1. (43-72) TB in hcp-Ru: DFT-r2SCAN shortest Ru-Ru distance 2.32 Å